According to DFT-r2SCAN, AlInMgS₄ [#82] (remark: signs depend on the cell's orientation) has a Pockels coefficient (r41) of -2.44 pm/V, a Pockels coefficient (r63) of -1.87 pm/V, a Pockels coefficient (r51) of -0.81 pm/V and a Pockels coefficient (r13) of -0.52 pm/V.

At the DFT-r2SCAN level, In2AlP3 [I-4m2] (remark: signs depend on the cell's orientation) shows a Pockels coefficient (r51) of -1.80 pm/V and a Pockels coefficient (r13) of -1.66 pm/V.